Calculated properties

amorphous indium zinc oxide with an atomic In:Zn ratio of 1:2, O atom (bonded to 1 In and 3 Zn; 3.28 Å from the defect) at an O vacancy with two H 4.1 and 4.2 Å away (charge 0; as two H on metals; the missing O was bonded to 4 In; the metals nearest to the vacant site are In at 2.3 Å, In at 2.6 Å, In at 2.6 Å, In at 2.8 Å and Zn at 3.0 Å) by r2SCAN (remark: such values missed their lab check; a learned potential made the glass) -> NQCC C_Q for ¹⁷O -2.35 MHz, ηQ 0.49
the reaction SiClF* → SiCl* + F* on Si-terminated HfSi(210) (axes b < c < a) by rev-vdW-DF2 -> breaking F-Si bond distance at the TS 2.29 Å, absolute value of the transition-state imaginary frequency, frozen slab 167 cm⁻¹, net Bader charge of the adsorbate at the transition state -0.93 e, ΔE_ZPE‡ for the forward reaction -0.04 eV